Calculated properties

Calculations on the potassium promethium plutonium telluride K2PmPuTe4 in P2/m with r2SCAN+rVV10 yield a hole mass (along b) of 0.31 m_e, a hole mass (along a) of 0.74 m_e and a hole mass (normal to the ab plane) of 3.2 m_e.